clean Ge(100)-p(2×2) with buckled dimers, surface Ge atom (bonded to 3 Ge, and to Cl of the adsorbate; 0.6 Å below the adsorbate-free surface's top heavy atom) beside intact adsorbed HfCl4, coverage 0.78 per nm² / r²SCAN ΔSCF on r²SCAN+rVV10 geometries (remark: its lab check passed, but had no case like this; a 3p hole stands in for the 3d one) / Ge 3d5/2 XPS peak position on a binding-energy scale zeroed at the adsorbate-free surface's vacuum level and calibrated with one measured line: 34.25 eV / germanium 3d5/2 core-electron binding energy shift (ΔCEBE) from the same level in the substrate: 0.45 eV / initial-state term of ΔEB(Ge 3d5/2) relative to the substrate line: 0.41 eV / Ge 3d5/2 final-state shift vs. the substrate line: 0.04 eV